{"compound": "SnCs2Br4Cl2", "space_group": "I4/mmm, no. 139", "method": "HSEsol", "remark": "doubtful: it includes the strain energy of another functional's geometry", "alloy formation enthalpy from the Fm-3m parent compounds Cs2SnCl6 and Cs2SnBr6 [meV/atom]": 3.451}